At the r²SCAN with HSE06 band edges level, the point defect P_As in CuAu-ordered Ga₀.₅Al₀.₅As (space group P-4m2) (ordered alloy) shows an only stable charge of 0.00 e. According to DD-RSH-CAM, the point defect Ptᵢ in molybdenite (MoS₂) (space group P6₃/mmc) (remark: a lower state may be missing; a further charge may be stable; this method missed its lab check) has an only stable charge of 0.00 e. According to HSE06, the point defect Zn_Cd in hexagonal CdS has an only stable charge of 0.00 e. According to HSE06, the point defect Pb_Ge in tetragonal GeO₂ has an only stable charge of 0.00 e. According to r²SCAN with HSE06 band edges, the point defect As_P in zinc-blende AlP (space group F-43m) has an only stable charge of 0.00 e. According to r²SCAN with HSE06 band edges, interstitial O in FeSi-type RuSi (space group P213) (remark: a further charge may be stable; a lower state may be missing; this method missed its lab check) has an only stable charge of 0.00 e. According to HSE06, B on Ga's site in GaAl7N8 (space group Cm) (an ordered alloy) has an only stable charge of 0.00 e. At the r²SCAN with HSE06 band edges level, the point defect Pb_Si in 4H-SiC (at the 2b Wyckoff position with 4 C nearest neighbours, average distance 1.89 Å) shows an only stable charge of 0.00 e. At the r²SCAN with HSE06 band edges level, the point defect Kᵢ in rhombohedral BaTiO₃ (remark: a lower state may be missing; a further charge may be stable) shows an only stable charge of 1 e. According to r²SCAN+rVV10 with HSE06 band edges, the point defect Cr_As in α-As₂Te₃ (space group C2/m) (4i Wyckoff site, 6 Te neighbours, mean distance 2.87 Å) (remark: a further charge may be stable; this method missed its lab check) has an only stable charge of 0.00 e. According to HSE06, Er on Al's site in InAl7N8 (space group Cm) (an ordered alloy, on the 2a site with 4 N neighbours at a mean 1.91 Å) (remark: a further charge may be stable) has an only stable charge of 0.00 e. At the HSE06 level, Mo on Sb's site in rhombohedral Sb2Te3 (space group R-3m) (remark: this method missed its lab check) shows an only stable charge of 0.00 e. At the r²SCAN+rVV10 with HSE06 band edges level, Mg on Zn's site in ZnTe (space group F-43m) shows an only stable charge of 0.00 e. At the DD-RSH-CAM level, the point defect Y_In in InSb (remark: this method missed its lab check) shows an only stable charge of 0.00 e. At the DD-RSH-CAM level, the point defect Y_Ga in GaAs (remark: a further charge may be stable) shows an only stable charge of 0.00 e. At the r²SCAN+rVV10 with HSE06 band edges level, the point defect B_Ga in GaSb shows an only stable charge of 0.00 e.